| compound | space group | theory | remark | alloy formation enthalpy from the P4mm parent compounds CsKNa2Te2 and CsKLi2Te2 [meV atom⁻¹] |
|---|---|---|---|---|
| CsKNaLiTe2 | Pmm2, #25 | HISS | doubtful: it includes the strain energy of another functional's geometry | 19.91 |